Calculated properties

## rhombohedral B$_{4}$PAs$_{2}$Sb (space group R3m), biaxially strained by +0.5% in the (11-20) plane
DFT (r2SCAN) results
remark: without LO-TO splitting
top zone-centre optical mode: 771 1/cm

## B2 RhAl (space group Pm-3m), -3% biaxial strain in the (110) plane
rev-vdW-DF2 results
remark: without LO-TO splitting
top zone-centre optical mode: 338 1/cm

## monoclinic Sn$_{4}$HfS$_{10}$ (space group C2/m)
r2SCAN+rVV10 results
remark: without LO-TO splitting
top zone-centre optical mode: 341 1/cm

## tetragonal Cu$_{2}$TaMg (space group P4/mmm), in the MgTaRu$_{2}$ lattice
MACE-MPA-0 (machine-learned potential) results
remark: without LO-TO splitting
top zone-centre optical mode: 234 1/cm

## trigonal ordered HgS$_{0.8}$Te$_{0.2}$ (space group P3m1)
Stillinger-Weber (force field) results
remark: without LO-TO splitting
top zone-centre optical mode: 344 1/cm

## hexagonal Pt$_{3}$SnGe$_{2}$ (space group P6/mmm)
DFT (r2SCAN) results
remark: without LO-TO splitting
top zone-centre optical mode: 243 1/cm

## rhombohedral ordered Sc$_{0.8}$Ga$_{0.2}$N (space group R-3m)
PET-MAD-S 1.6 (machine-learned potential) results
remark: without LO-TO splitting
top zone-centre optical mode: 693 1/cm

## Nb4Cu (space group Fmmm)
PET-OMat-S (machine-learned potential) results
remark: without LO-TO splitting
top zone-centre optical mode: 221 1/cm

## monoclinic GaAlSb$_{2}$O$_{8}$ (space group P2), biaxially strained by -0.5% in the (001) plane
DFT (PBEsol) results
remark: without LO-TO splitting
top zone-centre optical mode: 768 1/cm

## orthorhombic VTaGe (space group Fmmm)
hybrid DFT (HSE06) results
remark: without LO-TO splitting
top zone-centre optical mode: 313 1/cm

## trigonal Ag$_{2}$Au$_{2}$CaBa (space group P-3m1), external pressure of 2 GPa
DFT (r2SCAN) results
remark: without LO-TO splitting
top zone-centre optical mode: 186 1/cm

## tetragonal AgBGeO$_{4}$ (space group I-4)
MACE-MPA-0 (machine-learned potential) results
remark: without LO-TO splitting
top zone-centre optical mode: 902 1/cm

## trigonal PbGeSi$_{4}$ (space group P3m1)
DFT (PBEsol) results
remark: without LO-TO splitting
top zone-centre optical mode: 469 1/cm

## L12 CdPt$_{3}$, biaxially strained by -0.8% in the (001) plane
GAM results
remark: without LO-TO splitting
top zone-centre optical mode: 192 1/cm

## tetragonal ordered Mg$_{0.2}$Cd$_{0.8}$O (space group I-4)
hybrid DFT (HSE06) results
remark: without LO-TO splitting
top zone-centre optical mode: 508 1/cm

## tetragonal CuNiZrSi$_{2}$ (space group I-4m2)
hybrid DFT (HSE06) results
remark: without LO-TO splitting
top zone-centre optical mode: 509 1/cm

## monoclinic Ga$_{3}$Al$_{3}$InP$_{4}$Sb$_{3}$ (space group Cm)
SevenNet-0+D3(BJ) (machine-learned potential) results
remark: without LO-TO splitting
top zone-centre optical mode: 419 1/cm

## Cs5AgCl4 (space group I4/mmm), +1.6% uniaxial strain along [001], other dimensions held
hybrid DFT (HSE06) results
remark: without LO-TO splitting
top zone-centre optical mode: 125 1/cm

## SrCaO2 (space group P4/mmm)
DFT (PBEsol) results
remark: without LO-TO splitting
top zone-centre optical mode: 377 1/cm

## MoPd4 (space group I4/m), +3% biaxial strain in the (001) plane
SevenNet-l3i5 (machine-learned potential) results
remark: without LO-TO splitting
top zone-centre optical mode: 183 1/cm

## tetragonal Al$_{2}$MgGeN$_{4}$ (space group I-42m)
PET-OMat-S (machine-learned potential) results
remark: without LO-TO splitting
top zone-centre optical mode: 697 1/cm

## rhombohedral Sn$_{2}$Pb$_{2}$SeTe$_{3}$ (space group R3m), biaxially strained by -0.5% in the (0001) plane
MACE-MPA-0 (machine-learned potential) results
remark: without LO-TO splitting
top zone-centre optical mode: 150 1/cm

## Hf3Pt2 (space group P-3m1)
DFT (PBEsol) results
remark: without LO-TO splitting
top zone-centre optical mode: 142 1/cm

## hexagonal Ca$_{4}$N$_{2}$ClI (space group P-6m2)
hybrid DFT (HSE06) results
remark: without LO-TO splitting
top zone-centre optical mode: 497 1/cm

## tetragonal Cd$_{2}$Au$_{2}$La (space group I4/mmm)
hybrid DFT (HSE06) results
remark: without LO-TO splitting
top zone-centre optical mode: 139 1/cm

## tetragonal In$_{5}$AgS$_{4}$Se$_{4}$ (space group P-42m)
DFT (PBEsol) results
remark: without LO-TO splitting
top zone-centre optical mode: 310 1/cm

## MoMn2Si (space group Fm-3m)
DFT (PBEsol) results
remark: without LO-TO splitting
top zone-centre optical mode: 339 1/cm

## orthorhombic Ni$_{2}$Se (space group Cmcm)
rVV10 results
remark: without LO-TO splitting
top zone-centre optical mode: 279 1/cm

## triclinic ordered Sn$_{0.25}$Ge$_{0.75}$O (space group P1)
DFT (LDA) results
remark: without LO-TO splitting
top zone-centre optical mode: 586 1/cm

## L10 NiFe (space group P4/mmm), +3% uniaxial strain along [100], other dimensions held
DFT (PBEsol) results
remark: without LO-TO splitting
top zone-centre optical mode: 287 1/cm

## tetragonal AlZnBaSi$_{2}$ (space group I-4m2)
PET-MAD-S 1.6 (machine-learned potential) results
remark: without LO-TO splitting
top zone-centre optical mode: 319 1/cm

## orthorhombic AgV$_{5}$ (space group Cmmm)
PET-OMAD-S (machine-learned potential) results
remark: without LO-TO splitting
top zone-centre optical mode: 291 1/cm